{"compound": "uncovered (110) surface of SnO2 with the rutile structure", "system": "ordered monolayer of the carboxylic acid C13H10O2 (R-COOH → RCOO* + H*, R = biphenyl-4-yl, H* on a surface anion), 3.11 molecules/nm², 2 per cell", "method": "rev-vdW-DF2", "remark": "sensitive to the slab's thickness", "mean number of bonds to the surface [per molecule]": 1.5, "mean bond length from the molecule's O to the surface's Sn [Å]": 2.14}
{"compound": "hexagonal WSe2 (2H, P63/mmc) with 6.25% Cl occupancy of the Se site (2.0×10²¹ Cl atoms/cm³)", "system": "bulk layered host at its undoped r2SCAN+rVV10 lattice constants, regularly spaced neutral dopants, without spin-orbit effects", "method": "TASK on r2SCAN+rVV10 geometries", "remark": "not checked against measurements", "share of the conduction band edge on Cl [%]": 2.2, "spin splitting of the conduction band edge (minority minus majority) [eV]": -0.010}
{"compound": "amorphous In-Ga-Zn-O (In:Ga:Zn = 5:1:3)", "system": "O atom (bonded to 2 In and 2 Zn at 1.97 to 2.16 Å), pristine, quenched model 5", "method": "DFT-r2SCAN", "remark": "such values missed their lab check; a learned potential made the glass", "quadrupole coupling C_Q of ¹⁷O [MHz]": -1.70, "field-gradient asymmetry η": 0.63}
{"compound": "2H-molybdenum disulphide", "system": "defect pair of a H interstitial and Ti on the Mo site, 2H polytype, at the measured lattice, charge -1, Cs symmetry, local vibrational mode: the highest of 3, mainly a stretch of S-H", "method": "DFT-r2SCAN", "remark": "the structure may be metastable in r2SCAN", "share of the mode's kinetic energy (on the defect's H)": 0.97, "share of the mode's kinetic energy (on an S 1.35 Å from the defect's H)": 0.03, "angle of the motion from the c axis (for the defect's H) [degrees]": 12}
{"compound": "aqueous reaction Si(NH2)2(OH)-NHSiH3 + OH⁻ (Si–N scission, SiN_x cluster model)", "system": "with 2 extra explicit water molecules and 1 M etchant, via an associative route", "method": "r2SCAN-D4/SMD//B3LYP-D4", "remark": "this method missed its lab check; ωB97M-V's Si-N barriers are far below those from measured etch rates", "Gibbs energy barrier at 25 °C (largest rise from the reactants or any minimum reached first) [kJ/mol]": 61.4, "log10 of the Eyring rate per bond in s⁻¹ (25 °C, 1 mol/L of etchant)": 2.0}
{"compound": "Al/α-Al2O3(0001) (single adatom, clean surface)", "method": "transition-state theory on HSE06//r2SCAN+rVV10", "remark": "the same calculation in r2SCAN+rVV10 missed its lab check on barriers; the prefactor is assumed, and may be tenfold off", "rate per path of hopping in the easiest direction (25 °C) [s⁻¹]": 0.096, "rate per path of hopping in the easiest direction (100 °C) [s⁻¹]": 72, "rate per path of hopping in the easiest direction (250 °C) [s⁻¹]": 150000, "rate per path of hopping in the easiest direction (400 °C) [s⁻¹]": 1.1e+07}
{"compound": "cubic boron nitride (BN)", "space_group": "No. 216", "system": "defect pair of a H interstitial and a B vacancy, charge -1, C1 but nearly C3v symmetry, atom: the defect's H, with 1 N as neighbours", "method": "DFT-r2SCAN", "distance H···N (to the nearest acceptor that the N-H faces) [Å]": 1.91, "distance N···N (to the nearest acceptor that the N-H faces) [Å]": 2.71, "angle N-H···N (to the nearest acceptor that the N-H faces) [degrees]": 131}
{"compound": "baddeleyite-type hafnia", "system": "defect pair of S on the O site and Mg on the Hf site, charge +1, spin 1/2, on the O site with 3 Hf at a mean 2.08 Å, about C1 symmetry, nucleus: O with 4 Hf at 2.12 to 2.37 Å, 3.14 Å from the atom with the most spin", "method": "DFT-HSE06", "remark": "this charge is never the stable one", "net p spin on the atom (in its PAW sphere) [electrons]": 0.019}
{"compound": "amorphous-phase GeSe2", "system": "reaction Se-Se + H2 → Se-H + H-Se of one molecule with one Se-Se bond, typical single bond, r = 2.34 Å, attacked Se (1 Se, 1 Ge), leaving Se (1 Se, 1 Ge, 102° to the bond)", "method": "rev-vdW-DF2 on r2SCAN+rVV10 geometries", "remark": "the same calculation in r2SCAN+rVV10 missed its lab check on reaction energies; a learned potential made the glass", "reaction energy (from the free gas and the empty glass, negative if favourable) [eV]": 0.34}
{"compound": "the reaction HI* → H* + I* on Ir(111) precovered with 7.8 Cl per nm²", "system": "1.03 nm² cell", "method": "rev-vdW-DF2", "remark": "this method missed its lab check on clean surfaces' barriers; the layer rearranges into a higher form than its reference, and a lower one may exist; the search may have missed a lower arrangement of the layer", "activation barrier from the adsorbed reactant [eV]": 0.23, "reverse activation barrier from the separately adsorbed products [eV]": 1.02}
{"compound": "trivalent carbon defect bonded to three silicon atoms near the interface of SiO2 on the polar faces of 4H-SiC", "system": "0.8 Å into the 4H-SiC from interface 2, the C face, (000-1), of 4H-SiC against SiO2, total charge 0, reaction: C-H + HCl → C-Cl + H2", "method": "r2SCAN + harmonic transition-state theory", "remark": "one path at one site in one model; an end point may not be fully relaxed; the reactants have a lower arrangement; only H's modes are counted; no tunnelling; not checked against measurements", "kinetic isotope effect on the forward rate, hydrogen over deuterium (at 125 °C)": 5.4, "kinetic isotope effect on the forward rate, hydrogen over deuterium (at 400 °C)": 2.8}
{"compound": "beta-gallium(III) oxide", "space_group": "No. 12", "system": "defect pair of Si on the Ga site and C on the O site, charge -1, at a 4-fold site of O and a 4-fold site of Ga, Cs symmetry, local vibrational mode: the 2nd highest of 2", "method": "PBEsol at r2SCAN's lattice", "remark": "its lab check passed, but had no case like this; may lie within the host's longitudinal optical band", "harmonic wavenumber [cm-1]": 790}
{"compound": "amorphous In-Ga mixed oxide with a molar In-to-Ga ratio of 1:1", "system": "O atom (bonded to 4 In; 2.99 Å from the defect) at interstitial H (charge +1; as a hydroxyl; nearest metals In at 2.7 Å, In at 2.7 Å, In at 2.8 Å, Ga at 3.0 Å and Ga at 3.4 Å)", "method": "HSE06 on r2SCAN geometries", "remark": "such values missed their lab check; a learned potential made the glass", "quadrupole coupling C_Q of ¹⁷O [MHz]": 1.81}
{"compound": "cubic aluminum arsenide", "system": "Ti–vacancy pair moving on the Al sublattice, path: the lowest for long-range travel, charge -2", "method": "DFT-PBEsol", "remark": "not checked against measurements", "lowest principal value of the saddle's elastic dipole less the ground state's orientation average (positive if it expands the crystal) [eV]": -5.6, "middle principal value of the saddle's elastic dipole less the ground state's orientation average (positive if it expands the crystal) [eV]": -2.3, "highest principal value of the saddle's elastic dipole less the ground state's orientation average (positive if it expands the crystal) [eV]": 2.7}
{"compound": "H-terminated Si(001)-(2×1) except at the reaction site", "system": "reaction GeH3SiH3(g) → GeH2SiH3* + H* (dissociative adsorption) at neighbouring atoms of two dimers in one row (bare Si and bare Si), lateral cell area of 2.36 nm²", "method": "transition-state theory on HSE06-D3(BJ)//r2SCAN+rVV10", "remark": "r2SCAN+rVV10 missed its lab check on barriers", "log10 of the rate of crossing the barrier in s⁻¹ (from the gas at 1 Torr, per free site, 600 °C)": 4.1, "log10 of the rate of crossing the barrier in s⁻¹ (from the gas at 1 Torr, per free site, 800 °C)": 3.7, "log10 of the rate of crossing the barrier in s⁻¹ (from the gas at 1 Torr, per free site, 1000 °C)": 3.4, "log10 of the rate constant of crossing the barrier in s⁻¹ (from the adsorbed state, 400 °C)": 11.7, "log10 of the rate constant of crossing the barrier in s⁻¹ (from the adsorbed state, 600 °C)": 11.9, "log10 of the rate constant of crossing the barrier in s⁻¹ (from the adsorbed state, 800 °C)": 12.0}
{"compound": "the gas-phase protolysis VOCl3 + (CH3)3CNH2 → VO((CH3)3CNH)Cl2 + HCl", "method": "PBE0-D3(BJ)//ωB97X-D3(BJ)", "remark": "the same calculation in ωB97M-V missed its lab check on transition metals' reaction enthalpies", "reaction enthalpy at 298 K [kJ/mol]": -5.0}
{"compound": "InGaZnO4 in a low-density amorphous state at 5.53 g/cm³", "system": "Zn atom (bonded to 4 O and 1 H; to 4 O without the defect; 1.81 Å from the defect) at an O vacancy holding two H (charge 0; as two H on metals; the missing O was bonded to 3 In and 1 Ga; nearest metals Ga at 1.9 Å, In at 2.3 Å, In at 2.4 Å, In at 2.8 Å and Zn at 3.3 Å)", "method": "LAK on r2SCAN geometries", "remark": "such values missed their lab check; a learned potential made the glass; includes a lasting rearrangement of the glass; the sign means little, as η is near 1", "quadrupole coupling C_Q of ⁶⁷Zn [MHz]": 7.1}
{"compound": "monoclinic YAl3N4", "space_group": "No. 8", "system": "Pb on the Al site, ordered alloy, Wyckoff position 2a, coordinated by 4 N at an average distance of 1.96 Å", "method": "DD-RSH-CAM", "distance from the Pb atom to its nearest neighbour, N (charge -2) [Å]": 2.37, "displacement of the Pb atom from the lattice site (charge -2) [Å]": 0.29, "distance from the Pb atom to its nearest neighbour, N (charge -3) [Å]": 2.42, "displacement of the Pb atom from the lattice site (charge -3) [Å]": 0.47}
{"compound": "fluorinated rutile TiO2(110), with 5.2 terminal F and 5.2 bridging F per nm²", "system": "etch step *TiF + HCl(g) → *TiF-Cl + H (on 1 O) (HCl splitting its H-Cl bond), 1.15 nm² cell", "method": "ωB97M-V//r2SCAN+rVV10", "remark": "not checked against measurements; sensitive to the slab's thickness; the surface is metastable, as it has a lower form", "adsorption energy before reaction (negative if bound) [eV]": -0.20, "reaction energy (from the separated reactants to the product) [eV]": 1.24}
{"compound": "amorphous In-Ga-Zn-O (In:Ga:Zn = 3:2:1)", "system": "O atom (bonded to 1 In and 2 Ga; 2.99 Å from the defect) at an O vacancy with two H 2.1 and 4.1 Å away (charge +2; as one H on metal and a hydroxyl; the missing O was bonded to 1 In and 2 Ga; the metals nearest to the vacant site are Ga at 2.4 Å, In at 2.5 Å, Ga at 2.6 Å, In at 3.2 Å and In at 3.3 Å)", "method": "LAK on r2SCAN geometries", "remark": "such values missed their lab check; a learned potential made the glass", "quadrupole coupling C_Q of ¹⁷O [MHz]": 5.29}
{"compound": "reaction Al(CH3CH(CH2)CH3)(iPr-amd)* → Al(iPr-amd)* + CH3CH(CH2)CH3* on Al-terminated Ni2Al3(10-11)", "system": "iPr-amd: N,N'-diisopropylacetamidinate", "method": "harmonic transition-state theory on optB88-vdW//rev-vdW-DF2", "remark": "the same calculation in rev-vdW-DF2 missed its lab check on barriers; a much lower path may exist", "log10 of the forward rate constant in s⁻¹ (200 °C)": 0.8, "log10 of the forward rate constant in s⁻¹ (300 °C)": 3.3, "log10 of the forward rate constant in s⁻¹ (400 °C)": 5.1, "log10 of the backward rate constant in s⁻¹ (300 °C, per site at unit coverages)": 5.0}
{"compound": "tetragonal STO", "system": "vanadium on the Ti site, N↑ − N↓ equivalent to 0 μB at q = +1 and 1 μB at q = 0", "method": "HISS", "remark": "the carrier changes its orbital on the way; depends on the cell's size; may include a distortion of the host itself; from an extrapolated curve; such barriers missed their lab check, and real ones can be far lower", "classical capture barrier from the configuration-coordinate curves (electron capture at charge +1) [eV]": 0.16}
{"compound": "gaseous IrMe3", "system": "name: trimethyliridium", "method": "binary-encounter-Bethe (BEB) theory on G0W0 levels//ωB97X-D3(BJ)", "remark": "not checked against measurements", "total electron-impact ionization cross section at 8 eV [Å²]": 0.0579, "total electron-impact ionization cross section at 10 eV [Å²]": 1.05, "total electron-impact ionization cross section at 12 eV [Å²]": 2.17, "total electron-impact ionization cross section at 15 eV [Å²]": 4.51, "total electron-impact ionization cross section at 20 eV [Å²]": 8.80, "total electron-impact ionization cross section at 30 eV [Å²]": 14.3}
{"compound": "gaseous Cr(CO)4(OH2)", "system": "name: aquatetracarbonylchromium", "method": "ωB97M-V without VV10//ωB97X-D3(BJ)", "dipole moment [D]": 7.15}